Simulation summary

Formula & Symmetry & System & Functional & Result & measured \\
\hline
Ge$_4$Pb$_3$SiSn$_8$ & P3m1, No. 156 & - & PET-OMAD-S (machine-learned potential) & formation energy per atom 0.14 eV/atom & - \\
wurtzite GaAs & P63mc & (10-10) surface, 10.3 Å film & HSE06@PBE & theoretical direct gap E$_g$,dir 1.742 eV & bulk GaAs (zincblende, F-43m): band gap 1.43 eV \\
Ga$_2$InO$_6$Sc & R3, No. 146 & neutral Ga$_\text{In}$, simulation box of 40 atoms & PBEsol & average nearest-neighbor outward relaxation at the defect site -0.112 angstrom; maximum host-atom displacement 0.153 angstrom & - \\
CIn$_2$S & R3m, No. 160 & - & PBE & lowest zone-centre optic mode frequency (negative when imaginary) 66.99 cm⁻¹ & - \\
BaO$_6$PbZr$_2$ & Amm2, No. 38 & neutral Ba$_\text{i}$, simulation box of 30 atoms & r2SCAN & theoretical largest gap near E$_F$ 1.783 eV; theoretical ε(lowest unoccupied) − ε(highest occupied) 0.560 eV & - \\
CoPt & - & (001) film, about 9 Å thick ({311} on the underlying cubic axes), with Ir for the outermost Pt & PBEsol & work function 5.32 eV & - \\
AlB$_3$N$_4$ & - & free-standing 2D crystal & HSE06@PBE & E$_{vac}$ − E$_{CBM}$ 1.28 eV & - \\
O$_5$Pt$_3$SZn & Pm, No. 6 & - & PBE & theoretical E$_g$ 0.39 eV & - \\
BaTe & - & (110) film, about 10 Å thick & PBE0@PBE & theoretical direct gap E$_g$,dir 3.212 eV & - \\
fcc cobalt(111) slab & - & film thickness 18.0 Å & WC & density of states within about 0.2 eV of the Fermi energy 1.070 states/eV per atom; spin polarization ratio near the Fermi energy -70.84 %; max. atomic spin moment m$_s$ 1.759 μ_B & - \\
AlN$_4$PSc$_2$Y$_2$ & Imm2, No. 44 & neutral V$_\text{Y}$ (site 2 of 2), simulation box of 30 atoms & PBEsol & average nearest-neighbor outward relaxation at the defect site 0.148 angstrom; maximum host-atom displacement 0.513 angstrom & - \\
Si7C3Ge4 & R3m & P substituting for Ge (next to 4 Si), 8.33% P & PBEsol & unit cell dimension a 3.542 angstrom; c-axis lattice parameter 63.35 angstrom; average distance from the dopant site to its 4 nearest neighbors 2.246 angstrom; volumetric strain based on volume per atom -0.997 % & - \\